DFT results

According to LAK, monoclinic Ge2SiN4 [Cc] has an electron effective mass m* of 0.31 m₀.
According to PBE, orthorhombic silica (SiO2) [Ima2] (biaxially strained by -1.6% in the (001) plane) has an electron effective mass m* of 1.31 m₀. As measured, SiO2 (amorphous) has an electron mass of 0.5 m_e (film, tunnelling effective mass, thermally grown thin oxide, Fowler-Nordheim tunnelling).
At the r²SCAN+D3(BJ) level, monoclinic zirconium tetrachloride (ZrCl4) [P2/c] (remark: doubtful) shows an electron effective mass m* of 3.13 m₀.
At the PBEsol level, 1:2 ordered perovskite barium magnesium niobate shows an electron effective mass m* of 0.73 m₀.
According to PBEsol, monoclinic ordered Sn0.1Si0.4Ge0.5 [Cm] (remark: doubtful: the gap is so narrow that the bands may be inverted) has an electron effective mass m* of 0.24 m₀.
At the MS2 level, tetragonal ordered Cd0.5Zn0.5Te [P-4m2] (-0.8% uniaxial deformation along [001]) shows an electron effective mass m* of 0.09 m₀.
According to PBEsol, orthorhombic ordered AlP0.75As0.25 [Amm2] has an electron effective mass m* of 0.30 m₀.
According to rev-vdW-DF2, tetragonal Ti4LaCa2NaO12 [P-42m] (biaxially strained by +0.8% in the (100) plane) has an electron effective mass m* of 0.69 m₀.
According to optB88-vdW, tetragonal ordered Zr0.5Hf0.5O2 [I-4m2] (biaxially strained by +3% in the (001) plane) has an electron effective mass m* of 0.62 m₀.
At the PBE level, hexagonal lithium iodide (biaxially strained by -2.25% in the (0001) plane) shows an electron effective mass m* of 0.34 m₀.
At the LDA level, monoclinic ordered Ta0.5Nb0.5N [C2] (-3.6% uniaxial deformation along [100]) (remark: doubtful: the gap is so narrow that the bands may be inverted) shows an electron effective mass m* of 0.47 m₀.
According to LDA, rhombohedral PbMgSe2 [R3m] has an electron effective mass m* of 0.50 m₀.
At the PBE+D3(BJ) level, calcite LuBO3 [R-3c] shows an electron effective mass m* of 0.47 m₀.
At the LDA level, tetragonal Si2CGe [I-42d] (biaxially strained by +1% in the (001) plane) shows an electron effective mass m* of 0.24 m₀.
At the vdW-DF-cx level, rhombohedral WZrLi2O6 [R3] (biaxially strained by -1% in the (0001) plane) (remark: doubtful: the result may have an error that comes from the set-up or the analysis) shows an electron effective mass m* of 1.15 m₀.
According to PBEsol+D3(BJ), orthorhombic CdSrS2O8 [Amm2] (at the lattice parameters of CaCdS2O8) has an electron effective mass m* of 0.49 m₀.
According to r²SCAN+D4+SOC, Rb6BiAs [P4/mmm] (at 6 GPa) has an electron effective mass m* of 0.17 m₀.
At the PBE level, β-sodium bisulfate (+1.2% shear deformation between [100] and [010]) shows an electron effective mass m* of 0.56 m₀.
At the PBEsol level, rhombohedral zinc metastannate (ZnSnO3) [R32] shows an electron effective mass m* of 0.18 m₀.
According to rev-vdW-DF2, trigonal Ge2SbBiTe5 [P3m1] has an electron effective mass m* of 0.11 m₀.
According to r²SCAN, tetragonal ordered Cd0.2Zn0.8O [I-4m2] (at the lattice parameters of MgZn4O5) has an electron effective mass m* of 0.15 m₀.
At the PW91 level, rhombohedral AlBiO3 [R3m] (-0.75% uniaxial deformation along [11-20]) shows an electron effective mass m* of 0.31 m₀.
At the r²SCAN level, tetragonal Al2InNP2 [I-4m2] shows an electron effective mass m* of 0.12 m₀.
According to vdW-DF2, rhombohedral GeTiO3 [R-3] (biaxially strained by -2% in the (0001) plane) has an electron effective mass m* of 1.56 m₀.
At the PBE+D3(BJ) level, orthorhombic AlB7N8 [Pmm2] shows an electron effective mass m* of 0.65 m₀.
According to PBEsol, rhombohedral LaSbSc2O6 [R32] has an electron effective mass m* of 0.45 m₀.
At the LDA level, beta-MgCl2 [P-3m1] shows an electron effective mass m* of 0.35 m₀.
According to PBEsol, tetragonal yttrium niobate (YNbO4) [I-4m2] (+2% uniaxial deformation along [110]) (remark: doubtful) has an electron effective mass m* of 0.46 m₀.
At the LDA level, tetragonal Sn2ZnSrO6 [P4/mmm] (remark: doubtful: the gap is so narrow that the bands may be inverted) shows an electron effective mass m* of 0.21 m₀.
At the LDA level, monoclinic Sc2Cd3SiO8 [Cm] shows an electron effective mass m* of 0.30 m₀.
According to mBJ, monoclinic BaNCTeCl [P2_1/m] (biaxially strained by +2.4% in the (100) plane) (remark: doubtful) has an electron effective mass m* of 2.16 m₀.
According to PBE, tetragonal TaScBa2O6 [P4/mmm] (biaxially strained by -1.2% in the (001) plane) (remark: doubtful) has an electron effective mass m* of 0.44 m₀.